m-hafnium oxide, interstitial C, net magnetization 1 μB (q = -3), 0 μB (q = -4), metastable geometry for q = -4
functional: HISS + one-dimensional multiphonon theory with HSE06 coupling
remark: one charge is never the lowest (negative U); the same atoms are lower as another defect; the repulsion is overstated; such values missed their lab check badly, and real capture can be far faster
direct NMP electron capture cross section, 300 K, charge state -3: 4.1e-20 cm²

4H-SiC (space group P63mc), Be on C's site, on the quasi-cubic site of C, net spin 0 μB at charge +2 and 1 μB at charge +1, in a metastable form at charge +1
functional: HISS + one-dimensional multiphonon theory with HSE06 coupling
remark: it has rearranged away from the named sites; one charge is never the lowest (negative U); such values missed their lab check badly, and real capture can be far faster
hole trapping cross-section at 300 K, direct multiphonon mechanism, trap charge +1 before capture: 4.5e-23 cm²